First-principles data

Formula & Case & Method & Remark & Segregation energy from a substitutional site in bulk Ru (negative if bound) (most stable site) [eV] \\
\hline
Ni at the coincidence boundary between Ru (0001) and 3C-SiC (111) terminated by Si & solute coverage 1 atom per 0.76 nm², 4:3 coincidence cell, 30° rotation, SiC strained 1.4% and 1.4% & r2SCAN & not checked against measurements; an idealized interface, with no sites tried inside the SiC & -0.56 \\
Ni at the (11-23)[1-100] symmetric tilt grain boundary in hcp Ru & one solute atom per 0.83 nm² & RPBE & the same calculation in r2SCAN missed its lab check & -0.36 \\
Mg at the coincidence-site interface formed by Ru(0001) and wurtzite-type AlN(000$\bar{1}$) with N termination & solute coverage 1 atom per 0.76 nm², 4:3 coincidence cell, 30° rotation, AlN strained 0.5% and 0.5% & PBEsol & not checked against measurements; an idealized interface, with no sites tried inside the AlN & -1.84 \\
Ge at the Ru(0001)/TiN(111) coincidence interface with N-terminated TiN & solute coverage 1 atom per 1.01 nm², 16:13 coincidence cell, 13.9° rotation, TiN strained 0.3% and 0.3% & PBEsol & not checked against measurements; an idealized interface, with no sites tried inside the TiN & -0.35 \\
interfacial Sn at coincident Ru(0001)/low-quartz SiO$_2$(0001) (O-terminated) & solute coverage 1 atom per 0.82 nm², 13:4 coincidence cell, 13.9° rotation, SiO$_2$ strained -0.9% and -0.9% & RPBE & not checked against measurements; an idealized interface, with no sites tried inside the SiO2 & -1.30 \\
Cr at the coincidence-site-lattice interface Ru(0001)/β-Si$_3$N$_4$(0001) & solute coverage 1 atom per 1.58 nm², 25:3 coincidence cell, 30° rotation, Si$_3$N$_4$ strained 2.6% and 2.6% & r2SCAN & not checked against measurements; an idealized interface, with no sites tried inside the Si3N4 & -0.62 \\
nickel at the coincidence-lattice interface between Ru(0001) and the N-terminated (0001) face of WC-type TaN & solute coverage 1 atom per 1.01 nm², 16:13 coincidence cell, 13.9° rotation, TaN strained 2.2% and 2.2% & PBEsol & not checked against measurements; an idealized interface, with no sites tried inside the TaN & -0.55 \\